Calculated properties

Within PBEsol, S diffusion along the coincidence interface of Rh(111) with bcc Ta(110) (near-coincidence match 6:5, rotated through 19.5°, Ta layer strained in plane by -0.4% and -2.4%) (remark: the same calculation in r2SCAN missed its lab check; an idealized interface; metastable, as the host can rebuild around the defect; the defect probably lies lower away from the interface) is found to have an E(S interstitial or interstitialcy) − E(most stable S state there) of 1.08 eV.